PBEsol predicts that ZrHf2C2N [P3m1] has a crystallographic density Dx of 11.11 g/cc, a mean nearest-neighbour distance of 2.278 Å, a unit cell dimension a of 3.249 Å, a c of 7.952 Å and a mean Zr-site bond distance (CN = 6) of 2.305 Å. PBEsol predicts that Ca2FeH6 [Fm-3m, no. 225] has a crystallographic density Dx of 2.840 g/cc, a mean nearest-neighbour distance of 1.779 Å, a unit cell dimension a of 6.926 Å and a mean Fe-site bond distance (CN = 6) of 1.587 Å. PBE predicts that MgCoO2 [Ama2, no. 40] has a crystallographic density Dx of 3.802 g/cc, a mean nearest-neighbour distance of 1.955 Å, a unit cell dimension a of 6.498 Å, a cell parameter along the b axis of 7.870 Å, a c of 7.874 Å and a mean Co-site bond distance (CN = 4) of 1.992 Å. PBE gives Ga4AlN5 [C2/m] a crystallographic density Dx of 6.576 g/cc, a mean nearest-neighbour distance of 2.095 Å, a unit cell dimension a of 9.930 Å, a cell parameter along the b axis of 2.993 Å, a c of 7.337 Å and a lattice parameter β (conventional cell) of 119.5 °. PBE predicts that BeHg2 [Amm2] has a crystallographic density Dx of 10.30 g/cc, a mean nearest-neighbour distance of 2.557 Å, a unit cell dimension a of 3.985 Å, a cell parameter along the b axis of 2.851 Å, a c of 23.29 Å and a mean Hg-site bond distance (CN = 12) of 3.289 Å. PBEsol predicts that KBiO2 [P4mm, no. 99] has a crystallographic density Dx of 6.659 g/cc, a mean nearest-neighbour distance of 2.318 Å, a unit cell dimension a of 4.229 Å, a c of 3.905 Å and a mean K-site bond distance (CN = 4) of 2.626 Å. PBE predicts that ZnZr2 [I4/mmm, no. 139] has a crystallographic density Dx of 6.716 g/cc, a mean nearest-neighbour distance of 2.925 Å, a unit cell dimension a of 3.293 Å, a c of 11.30 Å and a mean Zn-site bond distance (CN = 12) of 3.048 Å. In the lab, it shows a = 3.3, c = 11.26 Å (MoSi2 type). PBE gives Sn4Ge3C [P-43m, no. 215] a crystallographic density Dx of 5.628 g/cc, a mean nearest-neighbour distance of 2.446 Å, a unit cell dimension a of 5.924 Å and an average Sn-site bond length (first coordination sphere) of 2.320 Å.